Crystal & Symmetry & Case & Functional & Remark & Result & measured \\
\hline
MnFePt$_{6}$ & P4/mmm & - & MACE-MPA-0 (machine-learned potential) & - & C$_{44}$ 110.2 GPa & - \\
wurtzite CdTe & P63mc & - & Stillinger-Weber (force field) & - & C$_{44}$ 18.20 GPa; Poisson's ratio (Hill) 0.298; v$_{L}$ (polycrystal) 3.437 km/s; polycrystalline transverse sound velocity 1.844 km/s; Debye temperature (elastic) 189.3 K & CdTe (zincblende, F-43m): Poisson's ratio 0.41, longitudinal speed of sound 3.4 km/s (300 K), transverse speed of sound 1.7 km/s (300 K), Debye temperature 160 K (calorimetric, low-temperature limit) \\
Na$_{2}$HCl & P4/mbm & - & PBE & - & C$_{44}$ -3.17 GPa & - \\
Al4SbAs3 & P-43m & - & PBEsol & - & C$_{44}$ 46.46 GPa; Poisson's ratio (Hill) 0.271; Vickers hardness predicted by an empirical model 5.444 GPa; v$_{L}$ (polycrystal) 5.450 km/s; polycrystalline transverse sound velocity 3.056 km/s; Debye temperature (elastic) 348.9 K & - \\
Sn$_{6}$S$_{5}$Se & P$\bar{3}$m1 & lattice fixed to that of Pb$_{6}$S$_{5}$Se & PBEsol & - & C$_{44}$ 37.78 GPa; Poisson's ratio (Hill) 0.224; v$_{L}$ (polycrystal) 3.996 km/s; polycrystalline transverse sound velocity 2.383 km/s; Debye temperature (elastic) 264.6 K & - \\
HgZn$_{2}$SeTe$_{2}$ & P3m1 & - & PBEsol+D3(BJ) & doubtful & C$_{44}$ 17.84 GPa; Poisson's ratio (Hill) 0.372; v$_{L}$ (polycrystal) 3.453 km/s; polycrystalline transverse sound velocity 1.559 km/s; Debye temperature (elastic) 173.0 K & - \\
V$_{2}$WHf$_{2}$C$_{5}$ & R$\bar{3}$m & - & MACE-MPA-0 (machine-learned potential) & - & C$_{44}$ 216.5 GPa; Poisson's ratio (Hill) 0.265; v$_{L}$ (polycrystal) 7.091 km/s; polycrystalline transverse sound velocity 4.012 km/s; Debye temperature (elastic) 604.8 K & - \\
rhombohedral antimony & - & - & PET-OMat-S (machine-learned potential) & - & C$_{44}$ 23.43 GPa & C44 39.3 GPa (single crystal, 295 K) \\
Mn2ZrTiO6 & R3 & - & MACE-MPA-0 (machine-learned potential) & - & C$_{44}$ 41.74 GPa; Poisson's ratio (Hill) 0.353; v$_{L}$ (polycrystal) 6.774 km/s; polycrystalline transverse sound velocity 3.232 km/s; Debye temperature (elastic) 469.8 K & - \\
cuprite-type silver oxide & Pn$\bar{3}$m & - & LDA & - & C$_{44}$ -4.23 GPa & - \\
K$_{3}$ClI$_{2}$ & P$\bar{3}$m1 & - & MACE-MPA-0 (machine-learned potential) & - & C$_{44}$ 8.93 GPa; Poisson's ratio (Hill) 0.277; v$_{L}$ (polycrystal) 2.832 km/s; polycrystalline transverse sound velocity 1.573 km/s; Debye temperature (elastic) 151.2 K & - \\
Ti3VO6 & R3 & - & MACE-MPA-0 (machine-learned potential) & - & C$_{44}$ 66.64 GPa; Poisson's ratio (Hill) 0.373; v$_{L}$ (polycrystal) 7.919 km/s; polycrystalline transverse sound velocity 3.567 km/s; Debye temperature (elastic) 543.7 K & - \\